Relaxed structures from a DFT study of an O vacancy near the interface of amorphous Al2O3 on β-Ga2O3(-201)

They can include metastable forms and reference structures, such as a clean host or a free molecule. Learned potentials proposed many of the starting structures, and made any amorphous part.

A reaction's end (Al48Ga60HO161, charge +1), relaxed in HSE06:
270
Lattice="10.5862 0 0 0.3246 10.5813 0 0 0 25.3893" pbc="T T T"
Al 0.471 9.986 0.015
Ga 6.012 8.781 0.084
Ga 9.884 2.338 0.324
Ga 7.865 0.195 0.449
Ga 1.905 4.236 0.606
O 5.391 6.984 0.649
O 0.481 5.535 1.038
O 7.622 9.117 1.013
O 0.982 2.704 1.139
O 6.121 4.087 1.07
O 8.413 6.136 1.125
O 4.753 9.983 1.11
O 9.612 0.496 1.175
O 6.62 1.467 1.254
O 3.845 1.942 1.266
O 2.613 7.693 1.295
O 10.473 8.497 1.308
O 1.848 10.414 1.31
O 8.688 3.388 1.367
Ga 4.231 3.955 1.531
Ga 6.35 5.918 1.954
Ga 1.998 1.52 2.21
Ga 0.996 7.162 2.195
Ga 8.663 8.009 2.16
Ga 3.2 9.276 2.201
Ga 5.039 0.82 2.45
Ga 7.178 2.878 2.519
Ga 9.248 4.942 2.466
Ga 10.793 10.071 2.628
O 4.767 5.305 2.9
O 7.041 7.35 3.062
O 3.279 0.397 3.315
O 9.837 6.689 3.252
O 5.487 2.465 3.405
O 2.569 3.159 3.37
O 7.561 4.623 3.35
O 2.012 6.006 3.386
O 4.259 8.16 3.41
O 1.464 8.812 3.397
O 9.207 9.422 3.438
O 0.575 1.038 3.48
O 10.409 3.904 3.526
O 6.425 10.225 3.498
O 8.289 1.735 3.586
H 3.381 3.079 3.881
Ga 3.728 6.465 3.918
Ga 5.953 8.515 4.014
Ga 1.445 4.454 4.139
Ga 7.753 0.077 4.163
Ga 9.963 2.223 4.155
Ga 9.724 6.866 5.133
Ga 3.182 0.473 5.194
Ga 7.551 4.739 5.216
Ga 1.359 8.92 5.245
Ga 5.429 2.568 5.261
O 4.888 0.892 5.737
O 9.258 5.176 5.708
O 0.835 7.234 5.711
O 3.055 9.377 5.731
O 7.106 3.05 5.768
O 3.646 6.545 5.824
O 4.205 3.773 5.905
O 6.385 5.927 5.926
O 8.581 8.03 5.945
O 5.848 8.664 5.889
O 7.676 0.228 6
O 2.058 1.678 5.984
O 9.871 2.364 5.999
O 1.447 4.474 5.969
O 10.782 10.132 5.986
Ga 4.826 5.343 6.922
Ga 4.087 8.316 6.94
Ga 0.493 1.104 6.997
Ga 8.111 1.995 7.042
Ga 2.666 3.216 6.997
Ga 10.264 4.122 7.022
Ga 1.869 6.212 6.976
Ga 7.029 7.455 6.96
Ga 9.219 9.56 6.991
Ga 6.25 10.442 7.004
O 2.506 7.756 7.933
O 9.311 0.754 8.011
O 6.531 1.425 7.997
O 0.908 2.881 8.002
O 8.714 3.554 8.02
O 3.094 4.993 7.973
O 0.32 5.649 8.008
O 5.256 7.091 7.962
O 7.446 9.201 7.994
O 4.695 9.856 7.972
O 1.541 0.029 8.21
O 3.724 2.154 8.205
O 5.879 4.284 8.183
O 8.07 6.392 8.198
O 10.263 8.492 8.207
Ga 3.232 0.475 8.772
Ga 5.395 2.621 8.803
Ga 7.55 4.741 8.808
Ga 9.751 6.833 8.804
Ga 1.369 8.934 8.777
Ga 5.172 7.235 9.841
Ga 9.201 0.89 9.877
Ga 0.794 3.024 9.87
Ga 2.986 5.132 9.86
Ga 7.35 9.344 9.867
O 0.316 1.334 10.397
O 2.501 3.447 10.391
O 4.682 5.563 10.411
O 6.865 7.66 10.406
O 9.046 9.784 10.403
O 3.127 0.618 10.624
O 8.042 2.095 10.632
O 10.221 4.222 10.633
O 4.011 8.421 10.614
O 1.26 9.069 10.629
O 6.191 10.557 10.61
O 5.301 2.757 10.655
O 7.472 4.876 10.668
O 1.835 6.322 10.658
O 9.666 6.973 10.661
Ga 1.359 0.267 11.632
Ga 6.484 1.516 11.649
Ga 4.645 9.969 11.623
Ga 3.538 2.401 11.668
Ga 8.668 3.645 11.656
Ga 5.701 4.522 11.713
Ga 0.262 5.752 11.683
Ga 7.891 6.621 11.717
Ga 2.46 7.858 11.661
Ga 10.088 8.723 11.671
O 1.983 1.806 12.624
O 10.703 10.283 12.615
O 4.739 1.171 12.712
O 6.936 3.297 12.734
O 4.125 3.956 12.652
O 6.319 6.066 12.693
O 8.521 8.173 12.651
O 2.882 9.603 12.662
O 7.526 0.44 12.832
O 9.717 2.572 12.827
O 1.303 4.672 12.848
O 9.123 5.412 12.77
O 0.689 7.532 12.78
O 5.686 8.905 12.829
O 3.469 6.837 12.945
Ga 9.221 0.897 13.349
Ga 0.822 2.997 13.385
Ga 7.368 9.35 13.413
Ga 2.967 5.145 13.455
Ga 5.162 7.269 13.466
Al 2.808 9.739 14.432
Al 4.686 1.218 14.518
Al 6.902 3.387 14.533
Al 9.159 5.498 14.596
Al 0.576 7.651 14.598
O 4.465 10.161 14.934
O 6.314 1.766 14.994
O 1.311 0.25 15.138
O 8.56 3.88 15.076
O 0.207 5.985 15.114
O 9.095 0.988 15.182
O 0.747 2.912 15.21
O 5.684 4.535 15.209
O 2.178 8.247 15.154
O 2.891 5.047 15.261
O 8.035 6.681 15.312
O 5.358 7.38 15.307
O 7.282 9.497 15.25
O 3.545 2.319 15.356
O 10.003 8.767 15.394
Al 6.454 6.076 15.909
Al 1.871 1.72 15.991
Al 7.327 0.681 16.105
Al 4.077 3.908 16.106
Al 9.663 2.741 16.21
Al 5.583 9.064 16.159
Al 10.509 10.366 16.171
Al 1.386 5.18 16.448
Al 8.476 8.308 16.416
O 5.666 0.141 17.049
Al 2.357 8.335 16.957
O 0.121 1.386 17.114
O 7.993 2.262 17.074
O 10.513 4.187 17.181
O 3.967 9.069 17.249
O 8.741 10.218 17.229
O 1.523 6.81 17.346
O 6.773 8.095 17.33
O 2.683 4.217 17.438
O 6.942 5.265 17.388
O 2.62 1.052 17.53
O 1.054 9.474 17.452
O 5.112 3.538 17.674
O 9.328 7.214 17.701
Al 4.113 0.166 17.892
Al 6.994 3.427 18.079
Al 1.097 0.449 18.266
Al 8.217 5.971 18.346
Al 3.837 4.152 18.731
Al 0.342 7.448 18.676
Al 7.813 0.577 18.801
Al 10.236 4.14 18.909
O 8.485 4.289 18.97
Al 6.66 8.303 19.096
O 6.647 1.953 19.175
O 4.389 0.49 19.641
O 10.726 5.777 19.558
O 2.137 7.953 19.621
O 4.191 5.595 19.681
O 7.503 6.834 19.712
O 4.953 8.374 19.694
O 7.572 9.664 19.695
O 1.174 0.236 19.941
O 9.15 0.717 19.894
O 0.469 2.922 19.878
O 10.332 8.618 19.914
O 3.502 2.98 20.012
Al 3.638 7.217 20.108
Al 5.234 2.106 20.277
Al 1.953 3.104 20.822
Al 1.258 9.166 20.801
Al 9.08 9.637 20.847
Al 4.447 9.755 20.753
Al 10.531 1.319 20.893
O 5.821 3.756 20.989
Al 5.053 5.34 21.347
Al 0.347 5.842 21.302
Al 8.02 6.516 21.376
O 1.686 4.69 21.695
O 2.938 9.5 21.721
O 9.264 5.257 21.847
O 4.132 6.92 21.799
O 8.685 8.048 21.91
O 10.629 10.275 21.912
O 5.421 1.517 21.983
O 1.581 1.883 21.977
O 0.946 7.327 22.005
O 5.58 9.374 22.038
O 6.442 6.279 22.068
O 9.502 2.23 22.242
O 8.168 10.551 22.332
Al 6.183 0.109 22.737
Al 5.62 3.172 22.769
O 4.318 4.466 22.796
Al 5.537 7.713 22.761
Al 8.902 3.755 22.892
Al 9.283 0.665 23.206
Al 2.673 4.798 23.18
O 7.212 3.713 23.494
Al 3.084 9.549 23.486
Al 8.659 8.328 23.648
Al 1.734 1.815 23.697
Al 1.003 7.42 23.72
O 6.936 8.033 23.962
O 3.048 0.623 24.106
O 4.279 8.331 24.105
O 2.084 3.489 24.209
O 2.32 6.225 24.225
O 9.907 7.056 24.234
O 1.564 8.995 24.258
O 0.252 1.084 24.375
O 5.274 2.471 24.436
O 9.75 4.126 24.43
O 9.46 9.745 24.396
O 6.178 10.541 24.488
O 8.264 1.67 24.674
Al 6.868 2.897 25.141
Al 4.495 1.012 25.155
Al 9.657 5.661 25.29
Ga 3.656 7.049 25.365
